{"formula": "TiN/o-Hf0.5Zr0.5O2/TiN stack in short circuit ((001)-oriented Pca2_1 film, Ti-terminated (111) electrodes)", "case": "8 cation planes thick, ordered alloy, rock-salt TiN strained to fit the film, abrupt single-domain model, polarization counted from cubic fluorite, with W in place of the metal of the electrode's first plane at its top interface, polarized toward the top interface", "xc": "RPBE on r2SCAN+rVV10 geometries", "remark": "not checked against measurements; the reference film became distorted at an interface", "shift of the top interface's electron barrier from the unmodified interface's [eV]": 1.12}